Computed values

crystal, system, theory, remark, result
non-crystalline SiO2 of normal mass density from a bond-switching simulation, "one CH4 molecule, energetically preferred site in one glass model, centered 3.2 Å from the nearest atom of the unperturbed network, closest approach H–O at 2.65 Å", rev-vdW-DF2 on r2SCAN+rVV10 geometries, not checked against measurements; the glass is a bond-switching model, "solution energy (from the free gas, negative if bound) -0.33 eV"
Si0.5Ge0.5(100)-(2×1):Cl surface with one Cl bonded to each dimer atom, "recoil ejection of GeCl from the surface, kick 25° from the outward normal at a random open azimuth to the group GeCl as a whole, which has 2 Ge-Ge and 1 Ge-Si bonds to the surface and whose Ge lies 2.05 Å below the highest atom, 1.22 nm² cell at 0 K", DFT-r2SCAN, -, mean length of its Ge-Ge bonds to the surface (before the kick) 2.45 Å; length of its Ge-Si bond to the surface (before the kick) 2.47 Å; Ge-Cl bond length within the group (before the kick) 2.17 Å; total Bader charge of the group (before the kick) -0.11 e
β-Si3N4(0001) with 6.0 NH2 and 6.0 NH per nm², "reaction N-SiCl3* + H → N-SiCl2* + HCl (ligand's removal by a hydrogen atom; following N-H* + SiCl4 → N-SiCl3* + HCl; the grafted Si is bonded to one NH of the surface), 1.50 nm² cell", ωB97M-V//r2SCAN+rVV10, not checked against measurements, "adsorption energy before reaction (negative if bound) 0.04 eV; reaction energy (from the separated reactants to the separated products) 0.38 eV; reaction energy (from the separated reactants to the adsorbed products, before desorption) 0.23 eV; desorption energy of the gaseous product 0.14 eV"
the gas-phase reaction Se(NEtMe)2 → Se(NEtMe) + NEtMe, -, a collision-limit estimate on CCSD(T)//PBE0-D3(BJ), not checked against measurements, log10 of an upper bound on the high-pressure rate constant in s⁻¹ (200 °C) 0.6; log10 of an upper bound on the high-pressure rate constant in s⁻¹ (300 °C) 4.1; log10 of an upper bound on the high-pressure rate constant in s⁻¹ (400 °C) 6.5
amorphous Ga-Zn oxide (Ga:Zn = 5:1), "H atom (of a hydroxyl; nearest O at 0.966 and 2.33 Å; its O has Ga at 1.85 Å (which has 4 O), Zn at 2.01 Å (5 O)) at interstitial H (charge +1; as a hydroxyl; nearest metals Ga at 2.5 Å, Zn at 2.6 Å, Ga at 2.8 Å, Ga at 3.4 Å and Zn at 3.5 Å)", HSE06 on r2SCAN geometries, "such values missed their lab check, which had only other elements; a learned potential made the glass; includes a lasting rearrangement of the glass", quadrupole coupling C_Q of ²H 0.295 MHz; field-gradient asymmetry η 0.07
brookite TiO2 with 2 Ti replaced by Ge in a cell of 8 formula units, "one quasi-random cell, stress-free, space group Pc", r2SCAN+rVV10, not checked against measurements; the brookite cell's phonons weren't tested, shortest lattice constant 5.109 Å; middle lattice constant 5.386 Å; longest lattice constant 9.087 Å; volume per formula unit 31.26 Å³; largest displacement from an ideal site 0.09 Å
low-density amorphous InGaZnO4 (4.75 g/cm³), "In atom (bonded to 5 O; 2.75 Å from the defect) at an O vacancy (charge +2; the missing O was bonded to 3 In; nearest metals In at 2.3 Å, In at 2.5 Å, In at 2.7 Å, Ga at 3.2 Å and Ga at 3.6 Å)", LAK on r2SCAN geometries, "such values missed their lab check, which had only other elements; a learned potential made the glass", quadrupole coupling C_Q of ¹¹⁵In 291 MHz
"SiH2(SiH3)-F + OH⁻ (Si-F cleavage in water, cluster model of halogen-etched Si)", "3 additional explicit water molecules, 1 M etchant, associative mechanism", ωB97M-V/SMD//B3LYP-D4, "this method missed its lab check; rough, as its top isn't a saddle", gas-phase electronic part of the Gibbs energy barrier at 25 °C -27.0 kJ/mol; continuum solvation part of the Gibbs energy barrier at 25 °C 8.3 kJ/mol; zero-point part of the Gibbs energy barrier at 25 °C 6.6 kJ/mol; thermal enthalpy part of the Gibbs energy barrier at 25 °C 2.6 kJ/mol; entropic (-TΔS) part of the Gibbs energy barrier at 25 °C 44.0 kJ/mol
antipolar o-HfO2 (Pbca) containing 12.5% La and 6.25% Ti on a cation basis plus compensating V_O on 3.12% of the O sublattice, "zero pressure, one Hf26La4Ti2O62 SQS", r2SCAN+rVV10, -, mean Bader charge of La 2.15 e; mean Bader charge of Hf 2.72 e; mean Bader charge of Ti 2.32 e; mean Bader charge of O -1.35 e
Al at the symmetric [1-210] tilt grain boundary with (10-11) boundary plane in hcp Ru, "segregation site: most compressed Ru, boundary area per solute atom = 0.66 nm²", DFT-r2SCAN, this method missed its lab check, segregation energy from a substitutional site in bulk Ru (negative if bound) -0.51 eV
gas-phase electron-impact dissociative ionization e + Mg(OAc)2 → Mg(OAc)⁺ + OAc + 2e, -, r2SCAN-D4//ωB97X-D3(BJ), not checked against measurements, thermochemical threshold energy at 0 K 11.96 eV
gas-phase reaction MoCl4(thf)2 + H2 → MoHCl3(thf)2 + HCl, thf: tetrahydrofuran, ωB97M-V//PBE0-D3(BJ), not checked against measurements; oxidative addition wasn't searched, "activation enthalpy at 298 K (one step, from separated reactants) 131.3 kJ/mol; Gibbs energy of activation at 298 K and 1 bar (one step, from separated reactants) 163 kJ/mol; Gibbs energy of activation at 500 K and 1 bar (one step, from separated reactants) 186 kJ/mol; Gibbs energy of activation at 700 K and 1 bar (one step, from separated reactants) 211 kJ/mol"